Simulation summary

Cs2SeF4Cl2 (I4/m), (101) facet, 11.6 Å film / r²SCAN / E_vac − E_VBM 6.15 eV